Computed values

Within HSE06, substitutional N on an O site near the amorphous Al2O3/amorphous InGaZn4O7 interface (2.2 Å from interface 1 on the amorphous InGaZn4O7 side) (remark: one site in one model; a metastable level; the glass itself may hold the carrier; this method missed its lab check) is found to have a Fermi level above the amorphous InGaZn4O7 VBM at which charge states +1 and 0 have equal formation energy of 0.69 eV. Within HISS, V_O–N complex near the a-HfO2/a-InGaZn4O7 interface (0.2 Å from interface 1 on the amorphous HfO2 side) (remark: one site in one model; one charge is only metastable; includes a wider rearrangement of the stack; the same calculation in HSE06 missed its lab check) is found to have a Fermi level above the amorphous InGaZn4O7 VBM at which charge states +1 and 0 have equal formation energy of 3.79 eV.